an O vacancy with added N near the interface of orthorhombic Hf0.5Zr0.5O2(100) on amorphous Al2O3, 0.7 Å into the amorphous Al2O3 from interface 1 by r²SCAN (remark: one site in one model; the glass itself may hold the carrier; the passivant doesn't stay bonded at the defect; the same calculation in HSE06 missed its lab check) => trap energy above the o-Hf0.5Zr0.5O2 valence band maximum, +5/+4 transition 0.65 eV, trap energy above the o-Hf0.5Zr0.5O2 valence band maximum, +5/+3 transition 0.62 eV